Simulation summary

| Formula | Case | Theory | Remark | log10 of the rate constant from the adsorbed state in s⁻¹ at 250 °C |
|---|---|---|---|---|
| clean tungsten (110) surface | reaction [S]* + SiH(NMe2)3 → NMe2* + [S]SiH(NMe2)2* (SiH(NMe2)3 = tris(dimethylamino)silane) at a full inhibitor layer of butanethiol (bound by BuSH → C4H9* + S* + ½ H2; 2.7 per nm²), 1.48 nm² slab cell, gas phase at 10 Pa | transition-state theory on optB88-vdW//r²SCAN+rVV10 | not checked against measurements; an unconfirmed saddle; with estimated vibrations | -17.6 |